Computed values

* Hf8Si (#139), Ti(Hf) defect (next to 10 Hf and 2 Si), 1 in 24: PBEsol DOS near E_F (about ±0.4 eV) 1.006 states/eV per atom
* Pt5SSe5Te4 (#156), Br(Se) defect (site 2 of 5), 1 in 15: HSE06+D3(BJ) DOS near E_F (about ±0.4 eV) 0.265 states/eV per atom
* AlCo2Mo (#123), C(i)^{0} defect, 32-atom cell: HSE06 DOS near E_F (about ±0.4 eV) 0.306 states/eV per atom
* S5Se3Sn3W (#8): rev-vdW-DF2 DOS near E_F (about ±0.4 eV) 0.410 states/eV per atom
* Cr3Si-type PtTa3: PBEsol DOS near E_F (about ±0.4 eV) 0.985 states/eV per atom
* Mg2Ni3Si (#166): SCAN DOS near E_F (about ±0.4 eV) 0.412 states/eV per atom
* N2Sc3Zn (#194), In(Zn) defect, 1 in 8: HSE06 DOS near E_F (about ±0.4 eV) 0.320 states/eV per atom
* Al2O9Sr3Ti (#164), V(Sr)^{0} defect (site 2 of 2), 45-atom cell: HSE06 DOS near E_F (about ±0.4 eV) 0.456 states/eV per atom
* RhSi3Y3 (#2), V(Y)^{0} defect (16-fold site), 28-atom cell: r2SCAN DOS near E_F (about ±0.4 eV) 0.558 states/eV per atom
* Al6CoNiPt2 (#6): PBEsol DOS near E_F (about ±0.4 eV) 0.349 states/eV per atom, mixing energy relative to PtNiAl3 and PtCoAl3 in the P21/m structure -4.526 meV/atom
* Ge3Hf5 (#193): r2SCAN+SOC DOS near E_F (about ±0.4 eV) 0.477 states/eV per atom
* Fe2Ge3Sc2SiZr2 (#8): r2SCAN DOS near E_F (about ±0.4 eV) 0.638 states/eV per atom, mixing energy relative to ScZrFeGe2 and ScZrFeSi2 in the C2/m structure -19.52 meV/atom
* BaSr2Mg (C2/m), neutral C interstitial, 32-atom cell: r2SCAN+SOC DOS near E_F (about ±0.4 eV) 1.084 states/eV per atom
* BaGa (#139), C(i)^{0} defect, 64-atom cell: r2SCAN DOS near E_F (about ±0.4 eV) 0.669 states/eV per atom
* La2RhNi3Si4 (P-4m2), neutral O interstitial, 30-atom cell: WC DOS near E_F (about ±0.4 eV) 0.540 states/eV per atom
* C4Si3 (#44), Ga(Si) defect (site 6 of 6), 8.33% Ga: HSE06 DOS near E_F (about ±0.4 eV) 0.044 states/eV per atom